First-principles data

DFT-r2SCAN run on Lu2RuO5 (P2_1/c, no. 14) finished: ρ = 9.19 g/cc, energy above the lowest-energy combination of other phases = 49 meV/atom, E_coh = 6.47 eV per atom
DFT-r2SCAN run on Sr2Al2O5 (Pca2_1, no. 29) finished: ρ = 4.14 g/cc, energy above the lowest-energy combination of other phases = 21 meV/atom, E_coh = 6.02 eV per atom
r²SCAN+U run on Cu4FeGaRh4O11 (P3m1, no. 156) finished: ρ = 6.65 g/cc, energy above the lowest-energy combination of other phases = 29 meV/atom
r²SCAN+U run on BeMn3O4 (I-42m, no. 121) finished: ρ = 4.39 g/cc
r²SCAN+rVV10 run on Ti2V3P5 (Cmcm, no. 63) finished: ρ = 4.56 g/cc, energy above the lowest-energy combination of other phases = 29 meV/atom, E_coh = 5.30 eV per atom, Fermi-level density of states = 0.51 per eV per atom
r²SCAN+rVV10 run on Ca2SnS4 (I-42d, no. 122) finished: ρ = 2.91 g/cc, energy above the lowest-energy combination of other phases = 64 meV/atom, E_coh = 4.47 eV per atom [experimental value: Ca2SnS4 (orthorhombic, Pnma): density 2.9256 g/cm³ (calculated from X-ray cell)]
DFT-r2SCAN run on Mn12RuSn3 (Im-3m, no. 229) finished: ρ = 7.47 g/cc, E_coh = 3.49 eV per atom, Fermi-level density of states = 0.502 per eV per atom
DFT-PBEsol run on FeRhBe2 (Fm-3m, no. 225) finished: ρ = 7.48 g/cc, energy above the lowest-energy combination of other phases = 84 meV/atom, Fermi-level density of states = 1.34 per eV per atom
DFT-r2SCAN run on ScIn5O4 (P-3m1, no. 164) finished: ρ = 6.39 g/cc, energy above the lowest-energy combination of other phases = 50 meV/atom, E_coh = 4.43 eV per atom, Fermi-level density of states = 0.16 per eV per atom
DFT-r2SCAN run on Mn3Ir9B4 (P-6m2) finished: ρ = 16.12 g/cc, E_coh = 6.45 eV per atom, Fermi-level density of states = 0.331 per eV per atom
DFT-r2SCAN run on Zr2SbO6 (Cc, no. 9), without spin polarization finished: ρ = 6.01 g/cc, E_coh = 6.40 eV per atom
DFT-r2SCAN run on BaTaCu2As3 (P2221) finished: ρ = 7.09 g/cc, E_coh = 4.37 eV per atom, Fermi-level density of states = 0.042 per eV per atom